PBEsol run on Fe1 Ni3, (111) film, roughly 10 angstroms thick finished: work function = 5.17 eV
PBE+D3 run on rhombohedral In2 S1 Se1 [R3m], sheet, 4-layer stack (remark: doubtful) finished: electron affinity = 5.23 eV
r2SCAN run on monoclinic Ge2 Mo1 Si4 W2 [C2], (0 0 1) face, thickness t = 6.7 Å finished: work function = 4.46 eV
GFN1-xTB (tight binding) run on orthorhombic Ge5 Si3 Sn2 [Imm2] finished: bulk modulus = 71 GPa
PBEsol run on trigonal C4 Nb1 Si2 Ta1 [P3m1], neutral carbon vacancy (V_C) (next to 3 Si and 1 Ta), periodic cell with 32 atoms finished: mean outward shift of the defect site's first shell of neighbours = -0.107 Å, largest shift of a host atom = 0.311 Å
AM05 run on monoclinic Ge1 Si5 [P2/m], arsenic incorporated on the germanium sublattice (As_Ge), 1-in-4 replacement finished: computed widest gap near the Fermi level = 0.287 eV, computed gap between filled and empty levels = 0.000 eV
PET-OMat-S+D3(BJ) (machine-learned potential) run on Ga4Se3S [P3m1], Ge substituting for Ga (site 1 of 4), 1 in 16 finished: substitution energy = 1.33 eV
MACE-MPA-0 (machine-learned potential) run on orthorhombic Ag6 K3 Nb2 P1 S12 [I222] finished: highest zone-centre vibration of the computed cell = 469.1 cm⁻¹, energy of mixing from KAg2PS4 and KAg2NbS4 in the I-42m structure = 0.481 meV/atom
r2SCAN+rVV10 run on monoclinic Ga1 In1 Se2 [Cm], sheet, 1-layer slab finished: electron affinity = 4.10 eV
SevenNet-l3i5 (machine-learned potential) run on tetragonal As2 Ba1 Co1 Mn1 [I4̄m2], (1 0 0) face, thickness t = 6.0 Å finished: surface energy = 0.64 J/m2
LDA run on wurtzite AlP [P6₃mc], (112̄0) face, thickness t = 13.5 Å (remark: doubtful: it includes the strain energy of another functional's geometry) finished: surface energy = 1.00 J/m2
r2SCAN run on orthorhombic Ge4 Ni4 Pd3 Si1 [Fmm2] finished: lattice constant a = 7.452 Å, lattice constant b = 7.453 Å, lattice constant c = 11.87 Å